Simulation summary

orthorhombic NiAl2 in Immm, (001) surface, t_film = 12.0 Å by r²SCAN -> density of states within about 0.2 eV of the Fermi level 0.479 states/eV per atom
nisbite (NiSb2), (010) surface, t_film = 6.4 Å by r²SCAN -> density of states within about 0.2 eV of the Fermi level 0.844 states/eV per atom